Simulation summary

Q: What does HSE06-D3(BJ)//r²SCAN+rVV10 give for the reaction O-H* + HfCp2Me2 → O-Hf(C5H5)2Me* + CH4 (HfCp2Me2 = bis(cyclopentadienyl)dimethylhafnium) on amorphous SiO2 with 4.1 OH per nm² (1.45 nm² cell) (remark: r2SCAN+rVV10 missed its lab check on barriers; a lower path may exist; one patch of a glass that a learned potential made; the slab has a lower form)?
A: The activation barrier relative to the adsorbed state is 0.51 eV and the transition-state energy relative to the separated reactants is -0.84 eV.

Q: What does HSE06-D3(BJ)//r²SCAN+rVV10 with a CCSD(T) cluster correction give for the reaction H2O(g) → OH* + H* (dissociative adsorption) at the two atoms of one dimer (bare Si and bare Si) on otherwise Cl-covered Si(001)-2×1 (2.36 nm² cell) (remark: r2SCAN+rVV10 missed its lab check on barriers)?
A: The activation energy E_a measured from the adsorbed state is 0.59 eV, the transition-state energy relative to the separated reactants is -0.53 eV and the reverse activation energy is 2.32 eV.